With DFT-r2SCAN, we obtain for Cl(O)–H(i) in corundum (alumina) (charge +2, C1 symmetry, local vibrational mode: the highest of 3, mainly a stretch of O-H) (remark: rough, as the stretch pulls hard on its neighbours) a deuterium isotopic shift Δν in the harmonic approximation (D substituted for the defect H) of -899.2 cm^-1, a H/D wavenumber ratio in the harmonic approximation on deuteration of the defect of 1.373 and a Δω_harm (¹⁶O → ¹⁸O at an O site 0.99 Å from the defect H) of -10.6 cm^-1.
Calculations on the N(i) defect in 4H-silicon carbide (4H polytype, charge +1, C1 but nearly Cs symmetry, local vibrational mode: the highest of 3, mainly a stretch of C-N) with DFT-r2SCAN yield a ν_harm(¹⁵N) − ν_harm(¹⁴N) for isotopic substitution of the defect N of -22.9 cm^-1 and a harmonic wavenumber shift on replacing ¹²C with ¹³C at a neighboring site 1.32 Å from the defect N atom of -27.6 cm^-1.
Calculations on Ge on Si's site next to interstitial H in alpha-quartz SiO2 [P3221] (charge -1, C1 symmetry, local vibrational mode: the 2nd highest of 2, a bend or wag of H across its bond to O, in a phonon gap) with DFT-r2SCAN (remark: its lab check passed, but had no case like this; the structure may be metastable in r2SCAN) yield a Δω_harm (¹⁶O → ¹⁸O at an O site 0.98 Å from the defect H) of -17.8 cm^-1.
Calculations on C on O's site next to W on In's site in bixbyite In2O3 [Ia-3] (charge +3, C1 symmetry, local vibrational mode: the 2nd highest of 2 found about its light atoms) with DFT-r2SCAN (remark: its lab check passed, but had no case like this) yield a change in harmonic wavenumber when the defect's carbon-12 atom is replaced by carbon-13 of -12.8 cm^-1 and a Δω_harm (¹⁶O → ¹⁸O at an O site 1.52 Å from the defect C) of -18.0 cm^-1.
With DFT-r2SCAN, we obtain for B(Si)–C(N) in β-silicon nitride [P6_3/m, hexagonal] (charge +2, C1 symmetry, local vibrational mode: the 3rd highest of 3) (remark: may lie within the host's longitudinal optical band) a harmonic vibrational frequency shift on substituting ¹⁰B for the defect's ¹¹B of 14.9 cm^-1.
Calculations on a vacancy of Zr next to interstitial H in HfZrO4 [Pc] (polar orthorhombic phase, Hf and Zr in alternate (001) planes, charge -3, C1 symmetry, local vibrational mode: the highest of 2, mainly a stretch of O-H) with DFT-r2SCAN yield a deuterium isotopic shift Δν in the harmonic approximation (D substituted for the defect H) of -1009.9 cm^-1, a H/D wavenumber ratio in the harmonic approximation on deuteration of the defect of 1.374 and a Δω_harm (¹⁶O → ¹⁸O at an O site 0.97 Å from the defect H) of -12.0 cm^-1.
With DFT-r2SCAN, we obtain for Ba(Hf)–H(i) in monoclinic hafnium oxide (charge -1, C1 symmetry, local vibrational mode: the 2nd highest of 2, a bend or wag of H across its bond to O) a Δω_harm (¹⁶O → ¹⁸O at an O site 0.97 Å from the defect H) of -3.2 cm^-1.
Calculations on Sn(Si)–N(i) in diamond cubic silicon (charge +1, Cs symmetry, local vibrational mode: the 3rd highest of 3, mostly of atoms other than the defect's N) with DFT-r2SCAN (remark: the structure may be metastable in r2SCAN) yield a ν_harm(¹⁵N) − ν_harm(¹⁴N) for isotopic substitution of the defect N of -0.4 cm^-1.
With DFT-r2SCAN, we obtain for the Si(Y) defect in C-type yttrium oxide (charge -1, C1 symmetry, local vibrational mode: the 3rd highest of 3) (remark: its lab check passed, but had no case like this) a harmonic vibrational frequency shift on substituting ³⁰Si for the defect's ²⁸Si of -4.8 cm^-1.
Calculations on H(i)–O(i) in monoclinic zirconia (charge -1, C1 symmetry, local vibrational mode: the 2nd highest of 3, a bend or wag of H across its bond to O) with DFT-r2SCAN yield a harmonic wavenumber shift Δν on substituting ¹⁸O for ¹⁶O at the defect's oxygen site of -1.7 cm^-1.
With DFT-r2SCAN, we obtain for the C(i) defect in zincblende Si0.5Ge0.5 (an ordered alloy, charge +1, C2v symmetry, local vibrational mode: the 2nd highest of 4, mainly a stretch of Ge-C) a change in harmonic wavenumber when the defect's carbon-12 atom is replaced by carbon-13 of -25.0 cm^-1.
Calculations on Si(In)–V(In) in cubic indium phosphide [F-43m, cubic] (charge -2, Cs symmetry, local vibrational mode: the 3rd highest of 6 found about its light atoms) with DFT-r2SCAN (remark: further local modes may be missing) yield a harmonic vibrational frequency shift on substituting ³⁰Si for the defect's ²⁸Si of -7.6 cm^-1.